DFT results

CsSrCl3 (Imma) was studied in GGA-PBE, where its formation energy equals -2.4 eV/atom. NaCl3 (R-3m) was studied in r2SCAN meta-GGA, where its formation energy equals -1.0 eV/atom. CsFeO2 (Ima2) was studied in HSE06 hybrid DFT, where its formation energy equals -1.7 eV/atom. Within r2SCAN+rVV10, AgScP2S6 (P-31c) is found to have a formation energy of -0.8 eV/atom.